Calculated properties

| crystal | space group | measured | theory | bulk elastic modulus [GPa] |
|---|---|---|---|---|
| CsNaS | P4/nmm | - | r²SCAN+rVV10 | 25 |
| RbMgNiF6 | Imma | - | r²SCAN+U | 58 |
| Zr4NbC5 | I4/mmm | - | DFT (r2SCAN) | 245 |
| K2NiF4-type Ba2RuO4 | - | - | DFT (r2SCAN) | 120 |
| Sc4RhIn | F-43m | - | DFT (PBEsol) | 81 |
| ZrSiO4 | I4_1/amd | bulk modulus 234 GPa (zircon, single crystal, 298 K, assumed K' of 4; data considered anomalous, high-pressure X-ray diffraction) | r²SCAN+rVV10 | 232 |
| Ba3Pt7B2 | R-3m | - | DFT (r2SCAN) | 123 |
| Sc2InS | R-3m | - | DFT (r2SCAN) | 81 |
| antiperovskite Co3ZnN | - | - | DFT (r2SCAN) | 218 |
| Bi2CuFeO6 | R3 | - | r²SCAN+U | 121 |
| chalcopyrite LiGaTe2 | - | - | r²SCAN+rVV10 | 32 |
| ZnSiAsP | I212121 | - | r²SCAN+rVV10 | 87 |
| Ni7Cu | Fm-3m | - | DFT (r2SCAN) | 213 |
| MgAl2Ge2 | P-3m1 | - | DFT (r2SCAN) | 67 |
| Li3MgGa2 | C2/m | - | DFT (r2SCAN) | 33 |
| Sr2Ir3Ga9 | C2/c | - | DFT (r2SCAN) | 112 |
| RaGe7N10 | Pc | - | DFT (r2SCAN) | 133 |
| Ce2BiN | P4/nmm | - | DFT (r2SCAN) | 58 |
| Cu2CdGeSe3S | Cm | - | DFT (r2SCAN) | 67 |
| Sr2CaAlO4F | Fmmm | - | DFT (r2SCAN) | 106 |
| CaMn(CO3)2 | R-3 | - | r²SCAN+U | 96 |
| Sm2Pt3Ga5 | Ibam | - | DFT (r2SCAN) | 127 |
| ScMn2 | Cmcm | - | DFT (r2SCAN) | 66 |
| Nb5Sb4 | I4/m | - | DFT (r2SCAN) | 100 |
| HoAlO3 | Pnma | - | DFT (r2SCAN) | 216 |
| Rb2LaCl5 | Pnma | - | DFT (r2SCAN) | 19 |
| Sr4MnTi3O12 | R-3m | - | r²SCAN+U | 187 |
| DySb3S6 | P2_1/m | - | r²SCAN+rVV10 | 35 |
| Sc2Ti2N3 | R-3m | - | DFT (r2SCAN) | 200 |
| Ti6N5 | C2/m | - | DFT (r2SCAN) | 247 |
| KSnAs | P6_3mc | - | r²SCAN+rVV10 | 31 |
| Ti2Mn4Al3 | P-3m1 | - | DFT (r2SCAN) | 91 |